1. InAgCd2S4 (space group Cm, no. 8): PET-OMAD-S (machine-learned potential) average volume per atom 24.3 Å^3/atom
2. BeKAs (space group P-6m2, no. 187): r²SCAN ΔHf -0.54 eV atom⁻¹
3. Hg2MgTe3 (space group Cmc2_1, no. 36): HSE a 13.82 Å, lattice constant b 7.983 Å, cell length c 7.573 Å, crystallographic density Dx 6.424 g/cm³, ⟨dNN⟩ 2.812 Å
4. MoPd (space group Pmma): GGA-PBEsol crystallographic density Dx 11.44 g/cm³, ⟨dNN⟩ 2.706 Å, a 4.430 Å, lattice constant b 2.706 Å, cell length c 4.900 Å, average distance from the Mo site to its 12 nearest neighbors 2.750 Å
5. Sn4STe3 (space group C2/m, no. 12): PET-OMat-S (machine-learned potential) B0 41 GPa
6. La3MgO (space group Pm-3m, no. 221): vdW-DF2 lowest optical phonon frequency at Γ (imaginary shown as negative) 85.08 1/cm
7. Li2Cu2SeTe (space group P-6m2): GGA-PBEsol second-order elastic constant C44 8.77 GPa, Poisson's ratio (Hill) 0.349, vL (polycrystal) 3.524 km/s, S-wave velocity of the polycrystalline material 1.698 km/s, Debye temperature from elastic constants 217.1 K
8. HfRb2ClBr5 (space group I4mm, no. 107): r²SCAN (remark: without LO-TO splitting) highest Γ-point phonon frequency 292 1/cm
9. HgCd2Mg2SeTe4 (space group Cm, no. 8): r²SCAN average volume per atom 33.3 Å^3/atom
10. HfZr2Ru3 (space group P4/mmm): HISS N(E) within ~0.2 eV of EF 0.145 states/eV per atom
11. A15 Mo3Ge (space group Pm-3n): PBEsol+DMFT maximum dynamically screened moment of a d shell in the paramagnetic state 0.055 μB, max. instantaneous d moment 1.749 μB, quasiparticle mass enhancement factor m*/mb 1.101
12. AgZn3 (space group P-6m2, no. 187): GGA-PBEsol average volume per atom 14.7 Å^3/atom
13. AlRhIrMg (space group F-43m, no. 216): HSE (remark: without LO-TO splitting) highest Γ-point phonon frequency 362 1/cm
14. Zn2Li2AsP (space group Cm, no. 8): GGA-PBEsol Voigt–Reuss–Hill shear modulus 42.49 GPa, aggregate Young's modulus Y (VRH) 105.2 GPa, maximum zone-centre phonon frequency ω_max of the modelled cell 337.4 1/cm, mixing enthalpy with respect to P63mc LiZnAs and P63mc LiZnP 3.618 meV/atom, Poisson's ratio (Hill) 0.238, vL (polycrystal) 5.250 km/s
15. HfZrGe2O8 (space group Immm, no. 71), at 5 GPa: SCAN0 average volume per atom 10.5 Å^3/atom
16. Au3Li3HF5 (space group Cm, no. 8): r2SCAN+D3(BJ) (remark: doubtful: it includes the strain energy of another functional's geometry) ΔHf -1.73 eV atom⁻¹
17. Zn2Ag2ZrSr (space group P-3m1, no. 164): HSE average volume per atom 22.5 Å^3/atom
18. B7P2As3Sb2 (space group R3m, no. 160), +3.6% (11-20) biaxial strain: GGA-PBEsol (remark: without LO-TO splitting) highest Γ-point phonon frequency 703 1/cm
19. Ag2SnGeBr6 (space group R3): SCAN+rVV10 (remark: doubtful: it includes the strain energy of another functional's geometry) ΔHf -0.70 eV atom⁻¹
20. VTe2 (space group P6_3mc, no. 186): r2SCAN+D3(BJ) lowest optical phonon frequency at Γ (imaginary shown as negative) -29.90 1/cm
21. RhPt2Al4 (space group R-3m): PBEsol+DMFT maximum dynamically screened moment of a d shell in the paramagnetic state 0.000 μB, max. instantaneous d moment 1.116 μB, quasiparticle mass enhancement factor m*/mb 1.017
22. Zr2AgGa (space group P4/mmm): HSE theoretical band-gap energy 0.00 eV
23. AlHf2Si2 (space group Immm, no. 71), +0.8% (010) biaxial strain: HSE03 N(E) within ~0.2 eV of EF 0.358 states/eV per atom, ΔE vs. the undeformed cell 1.822 meV/atom, mean in-plane normal stress in the tension-positive convention 2.138 GPa
24. Cu2In4SbPS4 (space group C222): PET-OMat-S (machine-learned potential) B0 56 GPa
25. LaYCd2 (space group Fm-3m): r²SCAN average volume per atom 28.4 Å^3/atom
26. Ni2PdCo (space group R3m, no. 160), +2.4% (0001) biaxial strain: r²SCAN (remark: without LO-TO splitting) highest Γ-point phonon frequency 291 1/cm
27. GaZn2PN4 (space group I-4, no. 82), +2% (001) biaxial strain: LDA ΔE vs. the undeformed cell 6.672 meV/atom, mean in-plane normal stress in the tension-positive convention 5.018 GPa
28. AgBrCl (space group P2_1/m, no. 11), under uniaxial strain of -1% in the [010] direction: r2SCAN+D3(BJ) N(E) within ~0.2 eV of EF 0.721 states/eV per atom, ΔE vs. the undeformed cell 0.366 meV/atom, uniaxial stress (+ tensile, − compressive) -0.464 GPa
29. Na2Tl2Se5S (space group Cm): r²SCAN (remark: doubtful: it relaxed to a cell whose proportions differ from the given one's by over 8%) static dielectric constant 18.3
30. Cu4TiAgPt4 (space group Pmmm, no. 47), -3% (100) biaxial strain: GGA-PBEsol (remark: without LO-TO splitting) highest Γ-point phonon frequency 274 1/cm
31. SO2Cl2 (space group Fdd2, no. 43): rVV10 lowest optical phonon frequency at Γ (imaginary shown as negative) -28.58 1/cm
32. Cu3Ti (space group Fm-3m, no. 225): r²SCAN lowest optical phonon frequency at Γ (imaginary shown as negative) 156.3 1/cm